Na2PbI4 in Imma, Imma order with 62% unlike pairs; HSE06 hybrid DFT; energy relative to the ordered Cmmm structure 54.00 meV atom⁻¹
ordered Mg0.25Cd0.75O in Cmmm, Imma order; PBEsol+D3(BJ) (remark: doubtful: it includes the strain energy of another functional's geometry); energy relative to the ordered Cmmm structure -0.004 meV atom⁻¹